| formula | symmetry | case | method | remark | result |
|---|---|---|---|---|---|
| t-hafnium dioxide | - | +1.5% shear, axes [001] and [110] | r²SCAN | - | elastic strain energy 0.174 meV per atom; shear stress 0.325 GPa |
| chalcopyrite AGS | I-42d, #122 | -1.6% (110) biaxial strain | HSE06 | doubtful: two programs disagree under PBEsol | elastic strain energy 3.682 meV per atom |
| 4H-zinc(II) sulfide | P6_3mc, #186 | -0.5% (11-20) biaxial strain | HSE06 | doubtful: the reference from which the result counts may be unsound | elastic strain energy -0.284 meV per atom |
| triclinic RhPd3La4 | P-1, #2 | -2% (001) biaxial strain | MACE-MPA-0 (machine-learned potential) | - | elastic strain energy 4.406 meV per atom; mean in-plane stress σ∥ (positive = tensile) -1.356 GPa |
| TaTi | P4/nmm | +3% biaxial strain in the (100) plane, other dimensions held | SevenNet-l3i5 (machine-learned potential) | - | elastic strain energy 26.68 meV per atom; mean in-plane stress σ∥ (positive = tensile) 7.443 GPa |
| Cd3Hg2ZnTe6 | Cm | -1.5% biaxial strain in the (001) plane | Stillinger-Weber (force field) | - | elastic strain energy 3.546 meV per atom; mean in-plane stress σ∥ (positive = tensile) -1.162 GPa |
| TiSSe | - | 2D sheet, +4% in-plane uniaxial strain perpendicular to the shortest lattice vector, other dimensions fixed | GFN1-xTB (tight binding) | - | elastic strain energy 6.990 meV per atom; σ2D (uniaxial, tensile positive) 1.658 N/m |
| triclinic C6H16B2Cl4N2 | P-1, #2 | +4.5% (001) biaxial strain | r2SCAN+D3(BJ) | - | elastic strain energy 2.223 meV per atom; mean in-plane stress σ∥ (positive = tensile) 0.643 GPa |
| Fe3Sn | P63/mmc | -0.5% biaxial strain in the (10-10) plane | PET-OMat-S (machine-learned potential) | - | elastic strain energy 0.469 meV per atom; mean in-plane stress σ∥ (positive = tensile) -1.140 GPa |
| orthorhombic Hg4CdSe3STe | C222_1, #20 | -1% (010) biaxial strain | r²SCAN | - | elastic strain energy 0.749 meV per atom; mean in-plane stress σ∥ (positive = tensile) -0.401 GPa |
| LiMgFeO3 | Imm2 | -0.75% uniaxial strain along [001] | rigid-ion Morse (force field) | - | elastic strain energy 0.375 meV per atom; σ (uniaxial, tension positive) -1.843 GPa |
| monoclinic Ga2ZnCu2S5 | Cm, #8 | -1.2% (010) biaxial strain | SevenNet-l3i5 (machine-learned potential) | - | elastic strain energy 2.233 meV per atom; mean in-plane stress σ∥ (positive = tensile) -1.557 GPa |
| PtSCl2 | P-1 | -1.2% biaxial strain in the (100) plane | r2SCAN+rVV10 | - | elastic strain energy 0.714 meV per atom; mean in-plane stress σ∥ (positive = tensile) -0.343 GPa |
| hexagonal CdYbLi | P-6m2, #187 | -4.5% strain along [11-20], no Poisson relaxation | SevenNet-l3i5 (machine-learned potential) | - | elastic strain energy 7.799 meV per atom; σ (uniaxial, tension positive) -2.117 GPa |
| orthorhombic Zn3SeTe2 | C222, #21 | -1.5% (001) biaxial strain | Stillinger-Weber (force field) | doubtful: it relaxed to a cell whose proportions differ from the given one's by over 8% | elastic strain energy 2.902 meV per atom; mean in-plane stress σ∥ (positive = tensile) -1.283 GPa |
| triclinic Tl3ZnAsSe4 | P1, #1 | +1% (001) biaxial strain | CHGNet 0.3.0 (machine-learned potential) | doubtful: it relaxed to a cell whose proportions differ from the given one's by over 8% | elastic strain energy 0.113 meV per atom; mean in-plane stress σ∥ (positive = tensile) 0.037 GPa |
| rhombohedral Hg3CdS4 | R3m, #160 | +0.8% uniaxial strain parallel to [1-100] | PBEsol+D3(BJ) | - | elastic strain energy 0.169 meV per atom; σ (uniaxial, tension positive) 0.276 GPa |
| tetragonal Cu2NiCo3 | P4mm, #99 | +0.5% (001) biaxial strain | EAM (force field) | - | elastic strain energy 0.260 meV per atom; mean in-plane stress σ∥ (positive = tensile) 0.738 GPa |
| rhombohedral HgCd4Se2Te3 | R3m, #160 | +3.6% uniaxial strain parallel to [11-20] | PBEsol | - | elastic strain energy 4.821 meV per atom; σ (uniaxial, tension positive) 1.401 GPa |
| monoclinic AuAgLa6O12 | C2/m, #12 | -4.5% (001) biaxial strain | r²SCAN | - | elastic strain energy 55.12 meV per atom; mean in-plane stress σ∥ (positive = tensile) -12.93 GPa |
| perovskite AlTi3N | - | +1.2% uniaxial strain parallel to [001] | BLYP | doubtful | elastic strain energy -0.294 meV per atom |
| rhombohedral SnPb4Se2Te3 | R-3m, #166 | +2.25% (0001) biaxial strain | GFN1-xTB (tight binding) | - | elastic strain energy 6.655 meV per atom; mean in-plane stress σ∥ (positive = tensile) 1.713 GPa |
| rhombohedral CuLuO2 | R-3m, #166 | -0.8% uniaxial strain parallel to [1-100] | r²SCAN | - | elastic strain energy 0.621 meV per atom; σ (uniaxial, tension positive) -1.258 GPa |
| triclinic UBa2Na2O2S4 | P-1, #2 | +4.5% (001) biaxial strain | PBEsol | - | elastic strain energy 17.71 meV per atom; mean in-plane stress σ∥ (positive = tensile) 2.591 GPa |
| tetragonal W5AlTa4 | P4/mmm, #123 | -2.4% (100) biaxial strain | MACE-MPA-0 (machine-learned potential) | - | elastic strain energy 26.64 meV per atom; mean in-plane stress σ∥ (positive = tensile) -10.93 GPa |
| Zr2WSi2 | P4/mbm | +1.6% biaxial strain in the (001) plane | MACE-MPA-0 (machine-learned potential) | - | elastic strain energy 8.062 meV per atom; mean in-plane stress σ∥ (positive = tensile) 4.702 GPa |
| orthorhombic PdNiLa4N4 | Cmmm, #65 | +1.2% (001) biaxial strain | PET-OMat-S (machine-learned potential) | - | elastic strain energy 3.358 meV per atom; mean in-plane stress σ∥ (positive = tensile) 2.459 GPa |
| VPd3 | Pm-3m | +4.5% uniaxial strain along [001], other dimensions held | MEAM (force field) | - | elastic strain energy 22.54 meV per atom; σ (uniaxial, tension positive) 10.55 GPa |
| rhombohedral WTiCSi | R3m, #160 | +1.2% (0001) biaxial strain | PET-MAD-S 1.6 (machine-learned potential) | - | elastic strain energy 3.574 meV per atom; mean in-plane stress σ∥ (positive = tensile) 3.754 GPa |
| PtNi6Au | P4/mmm | -2.25% biaxial strain in the (001) plane, other dimensions held | EAM (force field) | - | elastic strain energy 16.09 meV per atom; mean in-plane stress σ∥ (positive = tensile) -10.29 GPa |
| orthorhombic FeCr3 | Cmcm, #63 | -2.4% biaxial strain in (001), no Poisson relaxation | MEAM (force field) | - | elastic strain energy 21.42 meV per atom; mean in-plane stress σ∥ (positive = tensile) -12.96 GPa |
| tetragonal FeIn2S4 (iron thioindate) | I-4, #82 | -1% (110) biaxial strain | PET-OMat-S (machine-learned potential) | - | elastic strain energy 1.035 meV per atom; mean in-plane stress σ∥ (positive = tensile) -0.699 GPa |